We ran r²SCAN on Y<sub>3</sub>ONSe<sub>2</sub> (C2/m, No. 12) and found that its energy separation between the two highest valence bands is 0.00 eV. We ran r²SCAN on Ti<sub>4</sub>V (P-1, No. 2) and found that its elastic stiffness constant C<sub>45</sub> is 4.1 GPa, its elastic stiffness constant C<sub>46</sub> is 1.0 GPa and its elastic stiffness constant C<sub>56</sub> is 5.0 GPa. When SrGa<sub>2</sub>Ge<sub>2</sub> (P-3m1, No. 164) is calculated with r²SCAN, the 4d-projected local density of states at the Fermi level per eV per strontium atom is 0.097, the 4s-projected local density of states at the Fermi level per eV per gallium atom is 0.055, the 4p-projected local density of states at the Fermi level per eV per gallium atom is 0.060, the 4s-projected local density of states at the Fermi level per eV per germanium atom is 0.015 and the 4p-projected local density of states at the Fermi level per eV per germanium atom is 0.17. When Sc<sub>5</sub>MgPt<sub>6</sub> (Immm, No. 71) is calculated with r²SCAN, the width of the hyperbolic frequency range is 0.00 eV and the average interband ε₂ between 800 and 2500 nm is 19. When Mg<sub>2</sub>IrSi<sub>2</sub> (C2/m, No. 12) is calculated with r²SCAN, the Si–Si nearest-neighbor distance is 2.35 Å, the shortest Ir–Si bond length is 2.36 Å and the shortest Mg–Si bond length is 2.77 Å. We ran r²SCAN on BYF (I-42m, No. 121) and found that its number of 5p electrons per barium atom in filled states is 5.9, its centroid of the occupied Ba 5p PDOS (E<sub>VBM</sub> = 0) is -7.85 eV, its number of 4d electrons per yttrium atom in filled states is 1.0, its centroid of the occupied Y 4d PDOS (E<sub>VBM</sub> = 0) is -1.64 eV, its number of 2p electrons per fluorine atom in filled states is 5.6 and its centroid of the occupied F 2p PDOS (E<sub>VBM</sub> = 0) is -0.95 eV. We ran r²SCAN on Zr<sub>2</sub>Cu<sub>3</sub>Zn<sub>4</sub> (Fmmm, No. 69) and found that its Cu–Cu nearest-neighbor distance is 2.46 Å, its shortest Cu–Zn bond length is 2.58 Å and its shortest Zr–Zn bond length is 2.88 Å. When the 237Np nuclear gamma resonance (NGR) spectrum of NpPt<sub>6</sub>B<sub>2</sub> (P6/mmm, No. 191) is calculated with r²SCAN, the δ<sub>IS</sub> (Np, rel. to NpAl<sub>2</sub>) is 8 mm/s. We ran r2SCAN+rVV10 on C12H14N2O (P21) and found that its Pugh ratio (K/G) is 2.21, its v<sub>l</sub> is 3.89 km s⁻¹, its transverse sound velocity is 2.06 km s⁻¹, its Debye-averaged speed of sound is 2.31 km s⁻¹, its Debye temperature θ<sub>D</sub> is 330 K and its κ<sub>min</sub> is 1.0 W/(m K). We ran r²SCAN on MgNi<sub>2</sub>Ga<sub>2</sub> (P-3m1, No. 164) and found that its CIELAB lightness is 68, its a* is 14, its CIELAB b* is -7 and its CIELAB chroma is 15. We ran r²SCAN on Sr<sub>2</sub>PtCuAl<sub>4</sub> (Amm2, No. 38) and found that its bulk modulus B<sub>0</sub> is 59 GPa. When henmilite (Ca<sub>2</sub>Cu[B(OH)<sub>4</sub>]<sub>2</sub>(OH)<sub>4</sub>) is calculated with r²SCAN, the Pugh ratio (K/G) is 1.95, the v<sub>l</sub> is 5.36 km s⁻¹, the transverse sound velocity is 2.96 km s⁻¹, the Debye-averaged speed of sound is 3.29 km s⁻¹, the Debye temperature θ<sub>D</sub> is 483 K and the κ<sub>min</sub> is 1.5 W/(m K). We ran r²SCAN on La<sub>5</sub>Sn<sub>2</sub>Ge (Pbam, No. 55) and found that its elastic stiffness constant C<sub>44</sub> is 34.0 GPa, its elastic stiffness constant C<sub>55</sub> is 33.5 GPa and its elastic stiffness constant C<sub>66</sub> is 23.5 GPa. When Ca2Cu2SbP (P-6m2) is calculated with r²SCAN, the interband contribution to ε<sub>2</sub> at 0.5 eV is 0.05, the interband contribution to ε<sub>2</sub> at 0.75 eV is 0.15, the interband contribution to ε<sub>2</sub> at 1 eV is 0.26, the interband contribution to ε<sub>2</sub> at 1.25 eV is 0.48, the interband contribution to ε<sub>2</sub> at 1.5 eV is 0.94 and the interband contribution to ε<sub>2</sub> at 2 eV is 17. We ran r2SCAN+rVV10 on CaZrBi (I4/mmm, No. 139) and found that its Bader partial charge averaged over Ca sites is 1.34 e, its Bader partial charge averaged over Zr sites is 0.52 e and its Bader partial charge averaged over Bi sites is -1.86 e. We ran r²SCAN on BaCa3Mg8 (R3m) and found that its worst-axis ρ<sub>0λ</sub> is 20.4 ×10⁻¹⁶ Ω m².